Simulation summary

HSE06@PBE predicts that a Br dopant on an O site (Br_O) (site 1 of 4) in yttrium tantalum niobium oxide (Y2TaNbO8) (C2, monoclinic) (1 in every 16 substituted) has a computed largest gap near E_F of 3.457 eV, a computed HOMO-LUMO gap of 1.907 eV, a net magnetic moment of the simulation cell (spin only) of 1 μ_B and a largest on-site spin moment of 0.640 μ_B.

GGA-PBE predicts that the neutral F interstitial (F_i) in alpha-BiBO (C2, monoclinic) (periodic cell with 30 atoms) has a greatest distance moved by any host atom of 0.376 Å.

GGA-PBEsol predicts that InSc2AlO6 (R3) has a mean atomic volume of 11.0 Å³/atom.

GGA-PBE gives neutral antisite Nb on the Ta sublattice (Nb_Ta) (site 1 of 2) in vanadium tantalum niobium oxide (VTa2NbO8) (Cmm2, orthorhombic) (periodic cell with 24 atoms) a mean outward NN displacement Δr around the defect of 0.009 Å and a greatest distance moved by any host atom of 0.072 Å.

GGA-PBE predicts that the (010) surface of brookite TiO2 (Pbca) (9.2 Å film) has an electron affinity χ of 5.38 eV. In experiments on TiO2 (phase not stated), the electron affinity is 4.2 eV (approximate, solar cell photoanode).

DFT-LDA predicts that intermetallic Na2CdPb (F-43m, cubic) has an average DOS within approximately ±0.2 eV of the Fermi level of 0.230 states/eV per atom and an average band velocity magnitude at E_F of 6.830 10⁵ m/s.

GGA-PBEsol predicts that Ag substituting for K in perovskite KMgF3 (Pm-3m) (1 in 7) has a substitution energy of 4.33 eV.

revPBE predicts that a (11-20)-oriented Ge3Si surface (P3m1, trigonal) (10.0 Å slab, dangling bonds saturated with H) (remark: doubtful: it includes the strain energy of another functional's geometry) has a surface energy referenced to the bulk and molecular H2 of 0.186 J/m².

HSE gives a (110)-oriented film of gallium antimonide (GaSb) (ca. 9 Å thick) an electron affinity χ of 3.71 eV.

MACE-MPA-0+D3(BJ) (machine-learned potential) predicts that KLaC2O6 (Cm) has a mean atomic volume of 13.9 Å³/atom.

GGA-PBE predicts that a Pb dopant on a Ga site (Pb_Ga) in a sheet of indium gallium telluride (InGaTe2) (1 in every 9 substituted) has a work function Φ of 4.61 eV.

GGA-PBEsol predicts that a Bi dopant on a Ca site (Bi_Ca) in rock-salt calcium selenide (Fm-3m, cubic) (1 in every 16 substituted) (remark: doubtful) has a net magnetic moment of the simulation cell (spin only) of 0.148 μ_B and a largest on-site spin moment of 0.002 μ_B.

PET-OMAD-S (machine-learned potential) gives neutral antisite Sb on the Te sublattice (Sb_Te) (site 2 of 4) in hexagonal GST-147 (P-3m1, trigonal) (vs. pure elements, 36 atoms/cell) (remark: doubtful: it includes the strain energy of another functional's geometry) a formation enthalpy of 0.41 eV.

DFT-LDA predicts that a (110)-oriented GeO4Si surface (I41md, tetragonal) (thickness t = 8.6 Å) has an ionization potential of 8.76 eV.

AM05 predicts that a two-dimensional crystal of GaInSeTe has a computed band gap E_g of 0.48 eV.

optB86b-vdW gives a (110)-oriented intermetallic MnCo surface (Pm-3m, cubic) (thickness t = 7.9 Å) an average DOS within approximately ±0.2 eV of the Fermi level of 1.202 states/eV per atom, a DOS spin polarization near E_F of 28.71 % and a largest on-site spin moment of 3.160 μ_B.

GGA-PBE predicts that a neutral As vacancy in In3GaAs4 (P-43m) (32-atom cell) has a mean outward NN displacement Δr around the defect of -0.169 Å and a greatest distance moved by any host atom of 0.527 Å.

SCC-DFTB (tight binding) predicts that a (0001)-oriented 4H-elemental silver surface (thickness t = 4.8 Å) has an E_surf of 1.02 J/m². As measured, Ag (Fm-3m) has a mean surface energy of 1.14 J/m² (crystal-vapour).

r²SCAN predicts that the (100) surface of MnFeNi2 (I-4m2) (7.1 Å film) has a magnetic moment per atom of 2.09 μB per atom.

GGA-PBEsol predicts that intermetallic Sr3CaPd4In2 (P1, triclinic) has a mean atomic volume of 24.3 Å³/atom.

DFT-LDA predicts that a (11-20)-oriented Al2AsP surface (R3m, rhombohedral) (thickness t = 13.8 Å) has an electron affinity χ of 4.70 eV.

GGA-PBEsol predicts that a (001)-oriented film of cobalt gallium arsenide (Co2GaAs) (slab thickness of about 9 Å, indexed in the ordered cell, Co atoms nearest the surface replaced with Fe) has a magnetic moment per atom of 0.35 μB per atom.

DFT-LDA predicts that a (11-20)-oriented surface of lead cadmium telluride (PbCdTe2) (R-3m, rhombohedral) (thickness t = 6.6 Å) has a work function Φ of 4.81 eV.

DFT-LDA gives Al2CoNiRh2Ti2 (Cmmm, orthorhombic) (remark: doubtful) a magnetic moment per atom of 0.00 μB per atom.

GGA-PBE predicts that a (001) film of Ag2Al3 (about 10 Å thick (on the ordered crystal's own axes), with Sn for the outermost Al) has a work function Φ of 4.11 eV.

WC predicts that a two-dimensional crystal of lead(II) selenide (PbSe) (Cmcm, orthorhombic) (1L) has an electron affinity χ of 3.23 eV. When PbSe (Fm-3m) is measured, the electron affinity is 4.2 eV.

RPBE gives TaSiC2 (R3m) an average DOS within approximately ±0.2 eV of the Fermi level of 0.382 states/eV per atom and an average band velocity magnitude at E_F of 3.676 10⁵ m/s.

DFT-LDA gives a sheet of CrPCl (P3m1) (4 layers) a largest on-site spin moment of 2.166 μ_B.

BLYP predicts that a (100)-oriented B27 titanium monosilicide surface (thickness t = 6.5 Å) has a work function Φ of 2.54 eV.

GGA-PBEsol predicts that a (010)-oriented surface of titanium tin oxide (TiSnO4) (Cmmm, orthorhombic) (thickness t = 10.0 Å) has a mean distance to the closest neighbouring atom of 1.966 Å, an extent of the slab's atomic coordinates along the surface normal of 8.997 Å and a shortest interatomic contact of 1.849 Å.

GGA-PBEsol predicts that a Si dopant on a Ga site (Si_Ga) (site 1 of 2) in gallium aluminum nitride (GaAl3N4) (Cm, monoclinic) (1 in every 4 substituted) has a substitution energy of 0.97 eV.

r2SCAN+SOC gives a N dopant on a C site (N_C) in tantalum niobium carbide (TaNbC) (C2/m, monoclinic) (1-in-8 doping, with +1.5% equibiaxial strain parallel to (11-20)) (remark: doubtful: it includes the strain energy of another functional's geometry) a substitution energy of -0.92 eV.